With CHGNet 0.3.0 (machine-learned potential), we obtain for cubic AlAs (+1.6% biaxial strain in the (110) plane, other dimensions held) an E<sub>strain</sub> of 4.914 meV atom⁻¹ and an average in-plane stress (σ<sub>xx</sub> + σ<sub>yy</sub>)/2 (tensile > 0) of 2.046 GPa.